First-principles data

InGaZnO4 (indium gallium zinc oxide) (P2/m, #10), Li_Zn-Al_Ga complex, cation-ordered structure, total magnetic moment 1 μB for q = 0 and 0 μB for q = -1 by DD-r2SCAN (remark: the pair isn't bound at some charges) -> transition level above valence band (0/-1) 1.14 eV, transition level below conduction band (0/-1) 2.94 eV
N4Si3 (P6_3/m, #176), brittle cleavage parallel to the (11-21) crystallographic plane, β-Si3N4-type structure, cleaved across a 0.52 Å interplanar gap, Si-terminated on both faces by r2SCAN meta-GGA -> traction (at a rigid opening of 0.15 Å) 38.2 GPa, traction (at a rigid opening of 0.3 Å) 58.1 GPa, traction (at a rigid opening of 0.45 Å) 66.7 GPa, traction (at a rigid opening of 0.56 Å) 68.2 GPa, traction (at a rigid opening of 0.6 Å) 68.1 GPa, traction (at a rigid opening of 0.8 Å) 63.6 GPa
a shorted capacitor of wurtzite Zn0.67Mg0.33O (0001) between Ru(0001) electrodes, 8 cation planes thick, ordered alloy with zigzag chains of the rarer cation, hcp Ru strained to fit the film, abrupt single-domain model by LDA on r2SCAN+rVV10 geometries (remark: not checked against measurements; a band edge is near the Fermi level in r2SCAN+rVV10, so carriers may spill into the film) -> out-of-plane electric field in the film (negative if it opposes the polarization) 5.2 MV/cm
NiSi(010) surface step SiCl3F(ad) → SiCl3(ad) + F(ad) (Ni/Si-terminated, cell edges b < a < c) by rev-vdW-DF2 (remark: this method missed its lab check; only an estimate, as no saddle converged) -> activation barrier from the adsorbed reactant 0.36 eV, energy of the transition state relative to the gas-phase reactant -0.02 eV